Simulation summary

compound; space group; system; functional; remark; result
the reaction Ta(HN(CH3)2)(N(CH3)2)3(NH)* → Ta(N(CH3)2)3(NH)* + HN(CH3)2* on N-terminated ε-TaN(10-11); -; -; rev-vdW-DF2; this method puts whole depositions too far uphill; reaction energy (each species adsorbed separately) -2.26 eV
clean Mo(110); -; "surface Mo atom (bonded to 10 Mo, and to O of the adsorbate; 0.1 Å above the adsorbate-free surface's top heavy atom; one of 2 alike) beside intact adsorbed acetylacetone (enol), adsorbate coverage of 0.89 per nm²"; r2SCAN on r2SCAN+rVV10 geometries; -; "Bader charge of Mo (ground state) 0.25 e; Bader charge of Mo (with the core hole, counting its charge) -0.18 e; range of the initial-state Mo 3d5/2 shifts over the like atoms (highest less lowest) 0.12 eV"
ordered PbZr0.5Ti0.5O3; #160; Ta at an interstitial site (Ta_i); DD-RSH-CAM; "a lower state may be missing; the guest may have taken a host atom's site; an unsure finite-size correction; this method missed its lab check on levels"; emission width at 300 K (hole capture at charge +4) 0.56 eV
Si vacancy near the SiO2/Si(111) interface; -; d = 0.9 Å into Si from interface 1, site coordinated by 1 O and 3 Si atoms; hybrid DFT (HSE06); "one site in one model; the carrier is trapped on other atoms nearby"; "net spin moment (charge state -2) 0.00 μB; shortest distance across the vacancy, O-Si (charge state -2) 3.36 Å"
surface dissociation step N(CH3)3* + * → CH3N(CH2)CH3* + H* on Al/Ni-terminated NiAl(110); -; -; RPBE//rev-vdW-DF2; -; "activation barrier from the adsorbed reactant 1.51 eV; energy of the transition state relative to the gas-phase reactant 1.36 eV"
isolated neutral Ca–Hg atom pair; -; lowest-energy state found, with respect to the isolated atoms; scalar-relativistic ωB97M-V; not checked against measurements; "interaction energy (2.2 Å apart) 3.147 eV; interaction energy (2.4 Å apart) 1.693 eV; interaction energy (2.6 Å apart) 0.875 eV; interaction energy (2.8 Å apart) 0.420 eV; interaction energy (3 Å apart) 0.171 eV; interaction energy (3.25 Å apart) 0.016 eV"
periodic bulk crystal of NiCl2; R-3m; etch reaction NiCl2(s) + NH3(g) → NiCl(NH2)(g) + HCl(g); rev-vdW-DF2//r2SCAN+rVV10; only r2SCAN+rVV10 has a lab check's verdict; overall reaction energy per atom removed 2.92 eV
rearranged configuration of the OH-covered amorphous InGaZnO4 surface after exchange of 0.9 OH groups per nm² for Br; -; periodic surface cell, 1.16 nm² in area; HSE06//r2SCAN+rVV10; one patch of a glass that a learned potential made; "highest occupied level of the slab's upper half (relative to vacuum) -7.75 eV; lowest unoccupied level of the slab's upper half (relative to vacuum) -4.43 eV"